Task: estimate the r²SCAN with a full core hole result for an O atom (neighbours Ga at 1.87 Å (which has 5 O), Ga at 1.92 Å (4 O), In at 2.33 Å (6 O), In at 2.45 Å (6 O); 1.84 Å from the defect) at an O vacancy (charge +2; the missing O was bonded to 3 In and 1 Ga; nearest metals In at 2.1 Å, Ga at 2.4 Å, In at 2.5 Å, In at 2.7 Å and Ga at 3.3 Å) in amorphous In-Ga oxide (In:Ga = 3:1) (1 eV broadening, energy scale calibrated to ZnO's measured peak) (remark: such values missed their lab check; a learned potential made the glass).
Answer: onset of the O K-edge absorption (where the cross-section reaches 0.25 Mb) 532.04 eV, centroid of the O K-edge absorption (over 528 to 548 eV) 538.76 eV, peak energy of the O K-edge absorption (1st of 3 peaks) 533.9 eV, peak energy of the O K-edge absorption (2nd of 3 peaks) 539.1 eV and peak energy of the O K-edge absorption (3rd of 3 peaks) 542.3 eV

Q: What does r²SCAN with a full core hole give for the O atom (of those within 4 Å) whose 1s level changes most at an O vacancy (charge 0) in amorphous indium gallium zinc oxide with an atomic ratio of In:Ga:Zn = 3:2:1 (remark: such values missed their lab check; a learned potential made the glass; some sites may ionize in a larger cell; some sites aren't minima in HSE06; some sites include a lasting rearrangement of the glass)?
A: The onset of the O K-edge absorption (where the cross-section reaches 0.25 Mb, with 1 eV broadening, calibrated to ZnO's measured peak, mean over 32 sites) is 531.68 eV, the onset of the O K-edge absorption (where the cross-section reaches 0.25 Mb, with 1 eV broadening, calibrated to ZnO's measured peak, lowest of 32 sites) is 530.29 eV, the onset of the O K-edge absorption (where the cross-section reaches 0.25 Mb, with 1 eV broadening, calibrated to ZnO's measured peak, highest of 32 sites) is 532.85 eV, the scatter (1σ) of the onset of the O K-edge absorption (over 32 sites) is 0.60 eV, the onset of the O K-edge absorption (where the cross-section reaches 0.25 Mb, with 1 eV broadening, calibrated to ZnO's measured peak, mean over the 7 sites where it's bonded to 2 In and 1 Ga) is 531.68 eV and the onset of the O K-edge absorption (where the cross-section reaches 0.25 Mb, with 1 eV broadening, calibrated to ZnO's measured peak, mean over the 3 sites where it's bonded to 3 In) is 530.90 eV.

Q: What does r²SCAN with half a core hole give for an O atom (neighbours Zn at 1.92 Å (which has 4 O), Zn at 1.94 Å (3 O), Zn at 2.05 Å (4 O), In at 2.14 Å (6 O); 2.52 Å from the defect) at an O vacancy (charge 0; the missing O was bonded to 2 In and 2 Zn; nearest metals Zn at 1.7 Å, In at 1.8 Å, In at 2.1 Å, Zn at 2.9 Å and Zn at 3.5 Å) in a-InZnO (In:Zn = 1:2) (broadening of 1 eV, energy axis shifted so the ZnO peak matches experiment) (remark: such values missed their lab check; a learned potential made the glass; it may ionize in a larger cell)?
A: The onset of the O K-edge absorption (where the cross-section reaches 0.25 Mb) is 531.74 eV, the centroid of the O K-edge absorption (over 528 to 548 eV) is 538.99 eV, the peak energy of the O K-edge absorption (1st of 4 peaks) is 533.8 eV, the peak energy of the O K-edge absorption (2nd of 4 peaks) is 536.9 eV, the peak energy of the O K-edge absorption (3rd of 4 peaks) is 539.1 eV and the peak energy of the O K-edge absorption (4th of 4 peaks) is 545.9 eV.

Q: What does r²SCAN with a full core hole give for an O atom (neighbours Ga at 1.82 Å (which has 5 O), Ga at 1.85 Å (5 O)) in amorphous In-Ga oxide (In:Ga = 1:5) (defect-free, quenched sample 5, 1 eV broadening, energy scale calibrated to ZnO's measured peak) (remark: such values missed their lab check; a learned potential made the glass)?
A: The onset of the O K-edge absorption (where the cross-section reaches 0.25 Mb) is 532.03 eV, the centroid of the O K-edge absorption (over 528 to 548 eV) is 538.75 eV, the peak energy of the O K-edge absorption (1st of 3 peaks) is 534.3 eV, the peak energy of the O K-edge absorption (2nd of 3 peaks) is 539.0 eV and the peak energy of the O K-edge absorption (3rd of 3 peaks) is 545.2 eV.

Q: What does r²SCAN with a full core hole give for an O atom (of a hydroxyl; neighbours In at 2.08 Å (which has 5 O), In at 2.10 Å (5 O); H at 0.997 Å; 1.0 Å from the defect) at interstitial H (charge +1; as a hydroxyl; nearest metals Zn at 2.5 Å, In at 2.6 Å, In at 2.7 Å, In at 3.1 Å and Zn at 3.1 Å) in a-InZnO (In:Zn = 2:1) (broadening of 1 eV, energy axis shifted so the ZnO peak matches experiment) (remark: such values missed their lab check; a learned potential made the glass; includes a lasting rearrangement of the glass)?
A: The onset of the O K-edge absorption (where the cross-section reaches 0.25 Mb) is 532.39 eV, the centroid of the O K-edge absorption (over 528 to 548 eV) is 539.60 eV, the peak energy of the O K-edge absorption (1st of 2 peaks) is 533.7 eV and the peak energy of the O K-edge absorption (2nd of 2 peaks) is 540.3 eV.

Q: What does LAK with a full core hole on r²SCAN geometries give for an O atom (neighbours Ga at 1.89 Å (which has 4 O), In at 2.06 Å (5 O), In at 2.16 Å (6 O)) in low-density a-InGaZnO4 (ρ = 5.53 g/cm³) (sample 6, generated by quenching, no defect introduced, smeared by 1 eV, energy axis anchored to the peak position measured for ZnO) (remark: such values missed their lab check; a learned potential made the glass)?
A: The onset of the O K-edge absorption (where the cross-section reaches 0.25 Mb) is 531.63 eV, the centroid of the O K-edge absorption (over 528 to 548 eV) is 538.28 eV, the peak energy of the O K-edge absorption (1st of 3 peaks) is 533.3 eV, the peak energy of the O K-edge absorption (2nd of 3 peaks) is 536.5 eV and the peak energy of the O K-edge absorption (3rd of 3 peaks) is 545.8 eV.

Q: What does r²SCAN with a full core hole give for an O atom (of a hydroxyl; neighbours Zn at 1.98 Å (which has 4 O), Ga at 2.03 Å (5 O); H at 0.968 Å; 0.97 Å from the defect) at interstitial H (charge +1; as a hydroxyl; nearest metals Zn at 2.3 Å, Ga at 2.4 Å, Zn at 2.8 Å, Ga at 3.0 Å and Ga at 3.1 Å) in a-GaZnO (Ga:Zn = 2:1) (broadening of 1 eV, energy axis shifted so the ZnO peak matches experiment) (remark: such values missed their lab check; a learned potential made the glass)?
A: The onset of the O K-edge absorption (where the cross-section reaches 0.25 Mb) is 533.38 eV, the centroid of the O K-edge absorption (over 528 to 548 eV) is 539.58 eV, the peak energy of the O K-edge absorption (1st of 3 peaks) is 535.5 eV, the peak energy of the O K-edge absorption (2nd of 3 peaks) is 540.1 eV and the peak energy of the O K-edge absorption (3rd of 3 peaks) is 545.2 eV.

Q: What does LAK with a full core hole on r²SCAN geometries give for an O atom (neighbours Ga at 1.79 Å (which has 4 O), In at 2.10 Å (6 O), In at 2.13 Å (6 O)) in amorphous In-Ga oxide (In:Ga = 2:1) (defect-free, quenched sample 3, 1 eV broadening, energy scale calibrated to ZnO's measured peak) (remark: such values missed their lab check; a learned potential made the glass)?
A: The onset of the O K-edge absorption (where the cross-section reaches 0.25 Mb) is 532.04 eV, the centroid of the O K-edge absorption (over 528 to 548 eV) is 538.56 eV, the peak energy of the O K-edge absorption (1st of 3 peaks) is 534.3 eV, the peak energy of the O K-edge absorption (2nd of 3 peaks) is 537.6 eV and the peak energy of the O K-edge absorption (3rd of 3 peaks) is 543.8 eV.